Relaxed structures from a DFT study of interstitial Ni at the 90° Shockley partial in Ge (Fd-3m)

They can include metastable forms and reference structures, such as a clean host or a free molecule. Learned potentials proposed many of the starting structures, and made any amorphous part.

The defect in the dipole's cell (Ge576Ni, charge -2), relaxed in r2SCAN:
577
Lattice="19.6782 -19.7375 0.0104 21.9969 19.7375 -0.0297 0 0 16.0607" pbc="T T T"
Ge 20.512 -16.858 0.016
Ge 22.792 -16.02 0.013
Ge 15.74 -13.574 0.019
Ge 22.698 -13.562 0.011
Ge 18.055 -12.74 0.019
Ge 24.976 -12.694 0.008
Ge 11.01 -10.306 0.012
Ge 18.022 -10.273 0.014
Ge 24.949 -10.253 0.006
Ge 20.344 -9.453 0.012
Ge 20.373 -6.99 0.012
Ge 27.268 -6.996 0.001
Ge 15.727 -6.16 0.005
Ge 22.696 -6.166 0.01
Ge 29.575 -6.194 0.024
Ge 8.614 -6.144 0.001
Ge 29.611 -3.751 0.04
Ge 36.336 -3.814 -0.007
Ge 15.829 -3.69 0.003
Ge 22.8 -3.705 0.011
Ge 3.829 -2.879 0.012
Ge 18.201 -2.88 0.005
Ge 25.129 -2.881 0.005
Ge 18.521 -0.428 0.006
Ge 1.135 0.413 0.031
Ge 35.544 2.807 0.01
Ge 21.146 2.868 -0.006
Ge 14.357 3.017 0.01
Ge 30.629 3.547 -0.011
Ge 23.49 3.7 -0.006
Ge 37.84 3.698 0.006
Ge 16.659 3.763 -0.003
Ge 30.658 6.058 -0.004
Ge 16.722 6.199 0
Ge 23.611 6.161 -0.011
Ge 33.001 6.924 -0.012
Ge 19.028 7.002 -0.008
Ge 25.952 6.974 -0.007
Ge 19.049 9.45 -0.004
Ge 25.984 9.443 -0.013
Ge 12.161 9.457 -0.015
Ge 14.459 10.258 0.018
Ge 21.352 10.279 -0.014
Ge 28.316 10.264 0.001
Ge 21.317 12.736 -0.014
Ge 28.291 12.741 -0.016
Ge 16.727 13.494 -0.012
Ge 23.621 13.562 -0.019
Ge 23.524 16.023 -0.018
Ge 18.902 16.83 -0.01
Ge 3.499 -0.415 0.076
Ge 7.951 0.451 0.063
Ge 14.433 12.691 0.054
Ge 31.925 -3.003 0.185
Ge 13.924 0.638 0.267
Ge 32.522 -0.698 0.819
Ge 11.603 0.647 1.295
Ge 34.834 -0.654 1.787
Ge 11.041 2.999 1.833
Ge 12.196 -6.085 1.943
Ge 12.235 -3.581 1.865
Ge 24.327 0.406 1.944
Ge 8.719 7.066 1.935
Ge 17.062 -16.861 2.028
Ge 19.351 -16.017 2.027
Ge 19.239 -13.56 2.022
Ge 26.128 -13.528 1.999
Ge 14.508 -12.797 2.024
Ge 21.54 -12.734 2.018
Ge 14.505 -10.302 2.01
Ge 21.504 -10.278 2.015
Ge 28.379 -10.251 1.983
Ge 16.841 -9.464 2.023
Ge 30.692 -9.498 2.003
Ge 9.841 -9.441 2.019
Ge 23.806 -9.442 2.017
Ge 30.686 -7.08 2.014
Ge 16.874 -6.984 2.023
Ge 23.831 -6.992 2.016
Ge 9.845 -6.933 2.003
Ge 19.218 -6.17 2.022
Ge 26.14 -6.173 2.01
Ge 5.033 -3.688 2.025
Ge 19.323 -3.704 2.023
Ge 26.231 -3.722 2.012
Ge 35.237 -3.048 2.027
Ge 21.67 -2.877 2.015
Ge 7.353 -2.829 2.035
Ge 14.674 -2.816 1.991
Ge 28.805 -0.461 1.976
Ge 21.959 -0.422 1.992
Ge 17.49 0.424 2.035
Ge 39.387 0.414 2
Ge 4.272 2.885 2.012
Ge 17.717 2.88 2.009
Ge 24.656 2.857 1.983
Ge 34.179 3.52 1.999
Ge 27.053 3.643 1.976
Ge 20.037 3.704 2.005
Ge 6.515 3.768 1.977
Ge 13.27 3.896 1.991
Ge 34.168 6.043 1.991
Ge 27.132 6.123 1.986
Ge 20.148 6.16 2
Ge 13.3 6.301 2.006
Ge 29.497 6.908 2.021
Ge 15.609 7.035 2.008
Ge 22.467 6.993 1.997
Ge 29.512 9.416 1.997
Ge 15.612 9.461 2.021
Ge 22.501 9.455 1.997
Ge 17.907 10.274 2.006
Ge 24.822 10.278 1.993
Ge 17.871 12.714 2.009
Ge 24.797 12.745 1.992
Ge 20.156 13.552 1.998
Ge 27.116 13.581 1.993
Ge 20.058 16.001 1.995
Ge 22.335 16.844 1.991
Ge 22.031 19.306 2.005
Ge 32.978 -6.301 2.114
Ge 28.542 -2.919 2.054
Ge 15.18 -0.387 2.078
Ge 4.676 0.435 2.082
Ge 31.715 2.75 2.087
Ge 32.968 -3.885 2.18
Ge 7.088 -0.356 2.188
Ge 31.089 0.353 2.454
Ge 11.747 -0.361 3.597
Ge 11.128 -2.766 3.904
Ge 35.804 0.349 3.857
Ge 27.661 0.376 3.949
Ge 9.889 3.853 3.857
Ge 9.874 6.275 3.919
Ge 20.525 -16.852 4.032
Ge 22.801 -16.011 4.031
Ge 15.734 -13.587 4.024
Ge 22.696 -13.561 4.025
Ge 18.052 -12.752 4.028
Ge 24.981 -12.728 4.018
Ge 11.009 -10.309 4.021
Ge 18.023 -10.285 4.024
Ge 24.941 -10.286 4.018
Ge 20.344 -9.462 4.024
Ge 27.233 -9.467 4
Ge 13.336 -9.433 4.011
Ge 20.374 -7 4.022
Ge 27.235 -7.041 4.014
Ge 13.351 -6.929 3.982
Ge 29.545 -6.309 4.018
Ge 22.693 -6.169 4.022
Ge 8.679 -6.061 4.021
Ge 15.711 -6.132 4.029
Ge 29.573 -3.905 4.035
Ge 15.787 -3.651 4.033
Ge 22.796 -3.712 4.017
Ge 8.67 -3.539 4.011
Ge 3.801 -2.885 4.024
Ge 18.18 -2.866 4.033
Ge 25.117 -2.889 4.014
Ge 3.483 -0.422 4.032
Ge 25.347 -0.433 3.985
Ge 38.203 -0.443 3.953
Ge 1.159 0.424 4.014
Ge 20.865 0.413 4.033
Ge 28.167 2.805 4.018
Ge 35.503 2.819 3.979
Ge 14.295 2.909 3.973
Ge 21.162 2.867 4.005
Ge 7.625 3.014 4.011
Ge 16.603 3.715 4.01
Ge 23.511 3.695 3.992
Ge 37.823 3.682 3.994
Ge 16.7 6.167 4.014
Ge 23.623 6.162 3.996
Ge 33.002 6.921 4.006
Ge 19.011 6.983 4.006
Ge 25.968 6.975 3.992
Ge 12.161 7.069 4.012
Ge 19.039 9.432 4.008
Ge 12.155 9.487 4.023
Ge 26.003 9.454 3.993
Ge 14.47 10.233 4.044
Ge 21.341 10.27 4.006
Ge 28.341 10.288 3.998
Ge 21.309 12.726 4.005
Ge 28.338 12.784 3.99
Ge 16.727 13.507 4.031
Ge 23.611 13.553 3.998
Ge 23.506 16.01 3.997
Ge 18.908 16.84 4.005
Ge 36.347 -3.791 4.057
Ge 18.496 -0.413 4.083
Ge 14.036 0.449 4.055
Ge 30.61 3.573 4.126
Ge 30.649 6.075 4.065
Ge 14.457 12.651 4.086
Ge 31.803 -3.008 4.191
Ge 8.055 0.625 4.293
Ge 31.229 -0.659 4.741
Ge 10.365 0.637 5.332
Ge 28.909 -0.648 5.767
Ge 10.925 2.979 5.863
Ge 17.036 -16.865 6.034
Ge 19.335 -16.029 6.038
Ge 19.231 -13.568 6.038
Ge 26.126 -13.512 6.04
Ge 14.558 -12.745 6.032
Ge 21.534 -12.743 6.035
Ge 14.53 -10.268 6.015
Ge 21.495 -10.286 6.034
Ge 28.386 -10.26 6.002
Ge 23.798 -9.459 6.026
Ge 30.686 -9.464 6.039
Ge 9.838 -9.445 6.029
Ge 16.861 -9.449 6.03
Ge 16.889 -6.979 6.025
Ge 23.815 -7.012 6.029
Ge 30.681 -7.044 6.05
Ge 9.844 -6.94 6.024
Ge 19.23 -6.169 6.029
Ge 26.121 -6.207 6.022
Ge 12.192 -6.091 6.006
Ge 26.177 -3.772 6.026
Ge 5.019 -3.71 6.018
Ge 19.339 -3.708 6.027
Ge 12.218 -3.59 5.975
Ge 28.48 -3.027 6.014
Ge 21.684 -2.877 6.028
Ge 35.177 -2.93 6.035
Ge 7.32 -2.825 6.011
Ge 34.918 -0.462 5.963
Ge 21.978 -0.426 6.032
Ge 24.309 0.419 6.01
Ge 39.37 0.409 5.956
Ge 4.277 2.896 6.028
Ge 17.698 2.872 6.018
Ge 24.631 2.871 6.009
Ge 13.234 3.742 5.992
Ge 20.027 3.695 6.006
Ge 27.005 3.679 6.003
Ge 34.326 3.662 6.021
Ge 6.525 3.791 6.04
Ge 34.235 6.138 6.01
Ge 13.27 6.187 6.003
Ge 20.143 6.156 6.011
Ge 27.114 6.15 6.01
Ge 8.734 7.046 5.955
Ge 15.576 6.988 6.027
Ge 22.467 6.983 6.005
Ge 29.466 6.966 6.036
Ge 15.597 9.426 6.05
Ge 22.5 9.445 6.007
Ge 29.498 9.452 6.014
Ge 17.899 10.241 6.02
Ge 24.822 10.266 6.002
Ge 17.875 12.681 6.022
Ge 24.793 12.732 6
Ge 20.152 13.553 6.014
Ge 27.11 13.561 5.998
Ge 20.062 16.011 6.015
Ge 22.342 16.849 6.008
Ge 22.052 19.317 5.988
Ge 32.982 -6.273 6.093
Ge 32.958 -3.852 6.148
Ge 14.628 -2.818 6.066
Ge 6.809 -0.388 6.122
Ge 4.506 0.43 6.066
Ge 17.316 0.427 6.092
Ge 32.002 2.794 6.11
Ge 14.891 -0.349 6.194
Ge 32.642 0.39 6.411
Ge 10.227 -0.391 7.608
Ge 10.85 -2.801 7.91
Ge 27.921 0.331 7.862
Ge 36.049 0.384 7.94
Ge 9.892 3.841 7.905
Ge 20.514 -16.857 8.048
Ge 22.793 -16.019 8.044
Ge 15.745 -13.566 8.045
Ge 22.699 -13.561 8.042
Ge 18.06 -12.736 8.047
Ge 24.977 -12.694 8.039
Ge 11.01 -10.298 8.039
Ge 18.025 -10.269 8.043
Ge 24.95 -10.252 8.037
Ge 13.346 -9.454 8.025
Ge 20.346 -9.451 8.042
Ge 27.251 -9.433 8.011
Ge 13.375 -6.966 7.999
Ge 20.374 -6.989 8.042
Ge 27.269 -6.994 8.029
Ge 15.728 -6.158 8.034
Ge 22.697 -6.166 8.039
Ge 8.615 -6.144 8.031
Ge 36.325 -3.798 8.021
Ge 8.528 -3.667 8.02
Ge 15.829 -3.689 8.034
Ge 22.8 -3.705 8.039
Ge 3.83 -2.879 8.044
Ge 18.201 -2.88 8.035
Ge 25.129 -2.882 8.031
Ge 18.519 -0.428 8.036
Ge 25.5 -0.437 7.958
Ge 38.351 -0.436 7.994
Ge 20.851 0.416 8.018
Ge 28.188 2.8 7.977
Ge 35.549 2.826 8.024
Ge 7.675 2.917 8.022
Ge 21.137 2.868 8.016
Ge 14.357 3.017 8.041
Ge 30.599 3.586 8.024
Ge 23.476 3.702 8.007
Ge 37.847 3.706 8.025
Ge 16.66 3.762 8.028
Ge 30.649 6.088 8.025
Ge 16.722 6.197 8.033
Ge 23.608 6.162 8.017
Ge 9.868 6.263 7.963
Ge 33.001 6.935 8.014
Ge 12.166 7.038 8.007
Ge 19.028 7.001 8.023
Ge 25.949 6.977 8.015
Ge 19.051 9.448 8.029
Ge 25.983 9.446 8.014
Ge 12.16 9.459 8.019
Ge 21.352 10.279 8.018
Ge 28.315 10.265 8.024
Ge 21.318 12.736 8.019
Ge 28.291 12.742 8.013
Ge 16.723 13.505 8.018
Ge 23.622 13.562 8.012
Ge 23.525 16.023 8.014
Ge 18.896 16.835 8.019
Ge 29.578 -6.193 8.052
Ge 29.61 -3.748 8.06
Ge 3.5 -0.415 8.111
Ge 1.136 0.414 8.068
Ge 7.952 0.451 8.095
Ge 14.459 10.26 8.057
Ge 14.432 12.694 8.097
Ge 31.923 -2.986 8.185
Ge 13.925 0.639 8.299
Ge 32.528 -0.646 8.675
Ge 11.604 0.647 9.326
Ge 34.807 -0.627 9.774
Ge 12.235 -3.58 9.896
Ge 11.043 2.999 9.864
Ge 26.129 -13.525 10.03
Ge 21.54 -12.734 10.049
Ge 14.511 -10.29 10.04
Ge 21.504 -10.278 10.046
Ge 28.38 -10.245 10.015
Ge 30.693 -9.488 10.036
Ge 23.806 -9.443 10.047
Ge 30.684 -7.067 10.048
Ge 23.83 -6.993 10.046
Ge 9.845 -6.931 10.035
Ge 26.139 -6.177 10.039
Ge 12.196 -6.083 9.975
Ge 26.223 -3.728 10.04
Ge 35.22 -3.019 10.049
Ge 21.671 -2.877 10.044
Ge 14.674 -2.815 10.022
Ge 28.772 -0.485 9.997
Ge 21.959 -0.423 10.02
Ge 24.328 0.403 9.969
Ge 39.368 0.415 10.031
Ge 4.272 2.886 10.044
Ge 17.719 2.879 10.039
Ge 24.617 2.858 9.999
Ge 34.209 3.564 10.01
Ge 20.038 3.703 10.034
Ge 26.991 3.652 9.979
Ge 6.515 3.77 10.009
Ge 13.272 3.896 10.022
Ge 27.12 6.13 10.012
Ge 34.187 6.072 10.011
Ge 20.149 6.159 10.03
Ge 13.3 6.301 10.038
Ge 29.484 6.928 10.046
Ge 15.61 7.035 10.041
Ge 22.467 6.993 10.026
Ge 8.72 7.07 9.966
Ge 29.506 9.432 10.028
Ge 22.502 9.455 10.027
Ge 17.906 10.277 10.035
Ge 24.823 10.279 10.023
Ge 17.869 12.719 10.037
Ge 24.798 12.746 10.022
Ge 20.154 13.555 10.028
Ge 27.117 13.58 10.024
Ge 20.053 16.006 10.024
Ge 22.332 16.846 10.021
Ge 22.019 19.307 10.036
Ge 17.055 -16.858 10.056
Ge 19.347 -16.017 10.057
Ge 19.238 -13.56 10.052
Ge 14.523 -12.78 10.051
Ge 16.846 -9.458 10.053
Ge 9.841 -9.439 10.05
Ge 16.877 -6.98 10.053
Ge 32.967 -6.262 10.144
Ge 19.22 -6.168 10.052
Ge 5.033 -3.689 10.056
Ge 19.324 -3.703 10.053
Ge 28.533 -2.936 10.078
Ge 7.354 -2.829 10.067
Ge 15.181 -0.387 10.109
Ge 4.676 0.436 10.114
Ge 17.491 0.423 10.067
Ge 31.762 2.828 10.052
Ge 15.612 9.462 10.056
Ge 32.945 -3.832 10.211
Ge 7.089 -0.356 10.22
Ge 31.061 0.346 10.289
Ge 11.75 -0.362 11.628
Ge 11.128 -2.766 11.935
Ge 35.746 0.351 11.89
Ge 9.89 3.855 11.887
Ge 9.875 6.277 11.949
Ge 24.982 -12.725 12.049
Ge 24.944 -10.281 12.049
Ge 27.237 -9.458 12.031
Ge 13.34 -9.43 12.043
Ge 27.241 -7.028 12.045
Ge 13.352 -6.926 12.013
Ge 22.797 -3.711 12.048
Ge 8.671 -3.54 12.043
Ge 25.119 -2.887 12.045
Ge 25.352 -0.43 12.013
Ge 38.167 -0.441 11.979
Ge 1.152 0.424 12.043
Ge 27.668 0.38 11.985
Ge 28.075 2.828 12.018
Ge 35.489 2.824 12.009
Ge 14.298 2.908 12.004
Ge 21.158 2.866 12.038
Ge 7.627 3.015 12.041
Ge 16.608 3.713 12.042
Ge 23.502 3.695 12.025
Ge 30.454 3.681 12.037
Ge 37.813 3.679 12.022
Ge 16.703 6.165 12.044
Ge 23.619 6.161 12.027
Ge 33.029 6.927 12.038
Ge 19.012 6.983 12.036
Ge 25.963 6.978 12.023
Ge 12.162 7.072 12.042
Ge 19.04 9.433 12.036
Ge 26.002 9.457 12.023
Ge 21.342 10.27 12.036
Ge 28.339 10.291 12.035
Ge 21.309 12.727 12.034
Ge 28.338 12.786 12.023
Ge 23.611 13.553 12.028
Ge 23.505 16.011 12.026
Ge 18.9 16.846 12.033
Ge 20.52 -16.851 12.063
Ge 22.798 -16.01 12.062
Ge 15.731 -13.588 12.054
Ge 22.696 -13.559 12.056
Ge 18.05 -12.753 12.059
Ge 11.012 -10.303 12.054
Ge 18.022 -10.285 12.055
Ge 20.344 -9.462 12.054
Ge 20.374 -7 12.053
Ge 29.552 -6.285 12.053
Ge 22.694 -6.168 12.053
Ge 8.68 -6.061 12.053
Ge 15.712 -6.131 12.06
Ge 29.579 -3.874 12.073
Ge 36.338 -3.782 12.078
Ge 15.787 -3.65 12.064
Ge 3.8 -2.885 12.054
Ge 18.181 -2.866 12.064
Ge 3.479 -0.422 12.061
Ge 18.498 -0.414 12.114
Ge 14.038 0.449 12.086
Ge 20.867 0.412 12.064
Ni 31.43 1.645 12.125
Ge 30.658 6.143 12.1
Ge 12.154 9.491 12.053
Ge 14.466 10.249 12.072
Ge 14.446 12.671 12.112
Ge 16.721 13.516 12.054
Ge 31.79 -2.919 12.226
Ge 8.056 0.626 12.324
Ge 31.219 -0.579 12.932
Ge 10.367 0.638 13.362
Ge 28.884 -0.635 13.837
Ge 10.926 2.979 13.892
Ge 14.528 -10.273 14.047
Ge 28.387 -10.257 14.032
Ge 12.192 -6.091 14.037
Ge 5.018 -3.71 14.047
Ge 12.219 -3.59 14.006
Ge 7.319 -2.825 14.04
Ge 34.92 -0.49 14.022
Ge 24.314 0.417 14.044
Ge 39.35 0.406 13.983
Ge 24.619 2.87 14.046
Ge 13.236 3.742 14.021
Ge 20.032 3.695 14.043
Ge 26.984 3.685 14.044
Ge 34.235 6.12 14.049
Ge 13.27 6.187 14.032
Ge 20.144 6.156 14.042
Ge 27.108 6.153 14.041
Ge 8.734 7.048 13.985
Ge 22.467 6.982 14.038
Ge 22.501 9.444 14.038
Ge 17.898 10.243 14.046
Ge 24.822 10.265 14.035
Ge 17.873 12.684 14.045
Ge 24.793 12.732 14.031
Ge 20.15 13.554 14.041
Ge 27.109 13.562 14.03
Ge 20.059 16.011 14.041
Ge 22.339 16.85 14.036
Ge 22.039 19.317 14.014
Ge 17.024 -16.867 14.067
Ge 19.326 -16.031 14.069
Ge 19.227 -13.57 14.069
Ge 26.126 -13.511 14.069
Ge 14.554 -12.753 14.065
Ge 21.531 -12.744 14.066
Ge 21.493 -10.287 14.064
Ge 16.859 -9.451 14.061
Ge 23.796 -9.459 14.057
Ge 30.686 -9.458 14.069
Ge 9.839 -9.447 14.064
Ge 16.888 -6.981 14.056
Ge 23.814 -7.012 14.061
Ge 30.681 -7.037 14.081
Ge 9.845 -6.941 14.056
Ge 19.229 -6.17 14.061
Ge 26.119 -6.206 14.054
Ge 32.974 -6.245 14.12
Ge 26.175 -3.772 14.06
Ge 19.339 -3.709 14.058
Ge 28.475 -3.021 14.057
Ge 21.685 -2.878 14.059
Ge 35.186 -2.945 14.074
Ge 14.628 -2.818 14.097
Ge 21.982 -0.426 14.063
Ge 4.506 0.43 14.093
Ge 17.318 0.427 14.122
Ge 4.276 2.897 14.057
Ge 17.702 2.87 14.052
Ge 34.327 3.638 14.063
Ge 6.524 3.792 14.069
Ge 15.577 6.99 14.053
Ge 29.46 6.968 14.088
Ge 15.596 9.429 14.072
Ge 29.498 9.454 14.052
Ge 32.945 -3.818 14.174
Ge 6.808 -0.388 14.151
Ge 14.893 -0.349 14.225
Ge 32.051 2.675 14.177
Ge 32.688 0.323 14.648
Ge 10.227 -0.391 15.636
Ge 10.85 -2.802 15.94
Ge 27.914 0.345 15.917
Ge 9.891 3.84 15.933
Ge 27.25 -9.435 16.042
Ge 13.374 -6.97 16.029
Ge 8.528 -3.667 16.049
Ge 25.5 -0.436 15.999
Ge 38.356 -0.441 16.034
Ge 20.853 0.416 16.049
Ge 36.052 0.364 15.993
Ge 28.204 2.807 15.999
Ge 9.868 6.262 15.992
Ge 12.166 7.036 16.035
Ge 13.345 -9.459 16.057
Ge 7.675 2.917 16.05
